Calculated properties

r2SCAN+rVV10 gives SiH₂ on partially silylated alpha-cristobalite SiO₂(101) with 2.4 OSiMe3 and 2.4 OH per nm² (coverage 0.61 per nm², intact) (remark: not checked against measurements; distant slab atoms move, so it may depend on the cell's size; one of several forms of this termination; at best metastable, as a reacted form is lower in r2SCAN+rVV10) an adsorption energy (negative if bound) of -1.14 eV.